First-principles data

α-quartz SiO2 in P3221, S on O's site next to a vacancy of O, charge +1, spin 1/2, about C1 symmetry, nucleus: S with 2 Si at 2.10 Å, part of the defect, 2.1 Å from the atom with the most spin by r2SCAN on HSE06 geometries (remark: this charge is never the stable one; the isotropic part lacks core polarization) → isotropic ³³S hyperfine coupling a 67.4 MHz, axial ³³S hyperfine coupling b (A∥ = a + 2b) 10.4 MHz
c-BN, B vacancy complexed with a S atom occupying a N lattice site, charge -1, spin 1/2, about C3v symmetry, nucleus: S with 3 B at 1.84 Å, part of the defect and with the most spin by DD-PBE0 on HSE06 geometries (remark: the isotropic part lacks core polarization) → isotropic ³³S hyperfine coupling a 426 MHz, axial ³³S hyperfine coupling b (A∥ = a + 2b) 34.4 MHz
C in Fd-3m, N on C's site next to S on C's site, charge +2, spin 1/2, about C3v symmetry, nucleus: S with 3 C at 1.68 Å and 1 N at 1.98 Å, part of the defect, 1.98 Å from the atom with the most spin by HSE06 (remark: the isotropic part lacks core polarization) → isotropic ³³S hyperfine coupling a 243 MHz, axial ³³S hyperfine coupling b (A∥ = a + 2b) 43.0 MHz
wurtzite AlN in P63mc, hexagonal, S atom occupying a N lattice site complexed with a S atom occupying a N lattice site, charge -1, spin 1/2, about Cs symmetry, nucleus: S with 4 Al at 2.21 to 2.37 Å, part of the defect, 3.35 Å from the atom with the most spin by DD-PBE0 on HSE06 geometries (remark: the isotropic part lacks core polarization) → isotropic ³³S hyperfine coupling a 0.55 MHz, axial ³³S hyperfine coupling b (A∥ = a + 2b) 0.07 MHz